{"formula": "film of Ti(10-10) [P6_3/mmc] on CdTe(110) [F-43m]", "xc": "r²SCAN+rVV10 with HSE06 band edges", "remark": "this method failed a lab check: a barrier's change between two metals on one substrate", "n-type barrier height [eV]": -0.129, "p-type barrier height [eV]": 1.42, "experiment": "Ti on CdTe: Schottky barrier for holes = 1.15 eV"}
{"formula": "Al(100) [Fm-3m] on top of BN(110) [F-43m]", "xc": "r²SCAN+rVV10", "remark": "this method failed a lab check: work of separation", "work per unit area to separate the interface into two free surfaces [J m-2]": 1.27}
{"formula": "YTaO4(001) [P2/c] on top of HfO2(100) [P4_2/nmc]", "xc": "r²SCAN+rVV10", "work per unit area to separate the interface into two free surfaces [J m-2]": 1.67, "shortest distance across the interface [Å]": 2.13, "potential step due to the interface dipole [eV]": 0.614}
{"formula": "BeO(10-10) [P6_3mc] on top of CaGa4O7(20-1) [C2/c], fit 2", "xc": "r²SCAN+rVV10", "work per unit area to separate the interface into two free surfaces [J m-2]": 1.44, "shortest distance across the interface [Å]": 1.63, "potential step due to the interface dipole [eV]": 0.0741}
{"formula": "film of Fe(110) on scheelite-structured CaWO4(112)", "xc": "r²SCAN+rVV10 with HSE06 band edges", "n-type barrier height [eV]": 1.24}
{"formula": "HgCdTe (Hg fraction 0.6875)/Zn0.125Cd0.125Mg0.75S0.125Te0.875 heterojunction on a (001) CdTe substrate", "xc": "HSE06 + SOC", "conduction-band offset (Zn0.125Cd0.125Mg0.75S0.125Te0.875 minus Hg0.6875Cd0.3125Te) [eV]": 1.41, "valence-band offset (Hg0.6875Cd0.3125Te minus Zn0.125Cd0.125Mg0.75S0.125Te0.875) [eV]": 0.741, "computed Eg(Hg0.6875Cd0.3125Te) [eV]": 0.105, "computed Eg(Zn0.125Cd0.125Mg0.75S0.125Te0.875) [eV]": 2.26}
{"formula": "Fm-3m Li2O(111) on Pnma LaBO3(011)", "xc": "r²SCAN+rVV10 with HSE06 band edges", "valence-band offset (Li2O minus LaBO3) [eV]": 0.700, "conduction-band offset (Li2O minus LaBO3) [eV]": 0.633}
{"formula": "ZrO2(001) [P4_2/nmc] covered by ZnSe(100) [F-43m]", "xc": "r²SCAN+rVV10 with HSE06 band edges", "valence-band offset (ZnSe minus ZrO2) [eV]": 3.76, "conduction-band offset (ZnSe minus ZrO2) [eV]": 0.413}
{"formula": "vertical ZrNCl/Sb2Te3 heterostructure of monolayers", "xc": "r²SCAN+rVV10 with HSE06 band edges", "remark": "this method failed a lab check: barrier for holes", "valence-band offset (Sb2Te3 minus ZrNCl) [eV]": 2.23}
{"formula": "Fm-3m Cu(110) on P3221 SiO2(01-11)", "xc": "r²SCAN+rVV10", "shortest distance across the interface [Å]": 2.00}
{"formula": "InGaAs (In fraction 0.5625)/AlAsSb (Sb fraction 0.625) heterojunction on a (001) In0.625Al0.375As substrate", "xc": "HSE06 + SOC", "conduction-band offset (AlAs0.375Sb0.625 minus In0.5625Ga0.4375As) [eV]": 1.00, "valence-band offset (In0.5625Ga0.4375As minus AlAs0.375Sb0.625) [eV]": -0.0557, "computed Eg(In0.5625Ga0.4375As) [eV]": 0.540, "computed Eg(AlAs0.375Sb0.625) [eV]": 1.48}
{"formula": "I4/mmm Ba2ZrO4(001) on P4mm BaTiO3(110), fit 3", "xc": "r²SCAN+rVV10 with HSE06 band edges", "valence-band offset (Ba2ZrO4 minus BaTiO3) [eV]": 1.36, "conduction-band offset (Ba2ZrO4 minus BaTiO3) [eV]": 2.69}
{"formula": "GaSb(110) [F-43m] on top of CaMg2N2(0001) [P-3m1]", "xc": "r²SCAN+rVV10", "work per unit area to separate the interface into two free surfaces [J m-2]": 0.577, "shortest distance across the interface [Å]": 1.90, "potential step due to the interface dipole [eV]": 1.08}
{"formula": "film of Ir(001) on HfO2(101) (tetragonal zirconia type)", "xc": "r²SCAN+rVV10 with HSE06 band edges", "n-type barrier height [eV]": 3.13}
{"formula": "HfO2(011) [Pbca] covered by AlN(11-20) [P6_3mc], fit 2", "xc": "r²SCAN+rVV10 with HSE06 band edges", "valence-band offset (AlN minus HfO2) [eV]": 1.10, "conduction-band offset (AlN minus HfO2) [eV]": 0.739}
{"formula": "Pm-3m SrTiO3(100) on Fd-3m Si(100)", "xc": "r²SCAN+rVV10 with HSE06 band edges", "valence-band offset (SrTiO3 minus Si) [eV]": -2.77, "conduction-band offset (SrTiO3 minus Si) [eV]": -0.552, "experiment": "the interface of Si with SrTiO3: conduction band offset = 0 eV (in size, photoemission); the interface of SrTiO3 with Si: valence band offset = 2.1 eV (Si's edge is the higher)"}